RPBE//r2SCAN+rVV10 run on Si(001)-(2×1)-H surface with the in-plane lattice strained −3.0% from its unstrained value, reaction Si2H6(g) + H* → SiH3* + SiH4(g) (exchange with a surface group; the molecule's Si atom gives one of its own H atoms to the leaving group, and takes the surface's) at a surface Si atom, cell cross-section 2.22 nm² parallel to the surface (remark: not checked against measurements) finished: E_ads before reaction (negative = bound) = 0.43 eV, E_rxn (separated products vs. separated reactants) = -0.06 eV, reaction energy excluding product desorption (separated reactants to adsorbed products) = 0.03 eV, energy needed to release the adsorbed product into the gas phase = -0.09 eV